Calculated properties

With DFT-r2SCAN, we obtain for Al₃Gd₂NaSi₂O₁₂ (space group I4₁/acd, tetragonal) a formation energy of -3.26 eV per atom. With DFT-r2SCAN, we obtain for beryllium silicon nitride (BeSiN₂) (space group Pca2₁, orthorhombic) a density-of-states mass of the electrons of 0.46 mₑ, a density-of-states mass of the holes of 3.47 mₑ, an electrons' least distance to the next band, among the states near their edge of 0.68 eV, an electron mass in the lightest direction of 0.39 mₑ, an electron mass in the heaviest direction of 0.53 mₑ and a distance from the electrons' edge to the other spin's of 0.00 eV.